Calculated properties

SCAN+rVV10 run on MgBeMn4Se6 (P3m1) (remark: doubtful: it includes the strain energy of another functional's geometry) finished: formation enthalpy = -0.86 eV atom⁻¹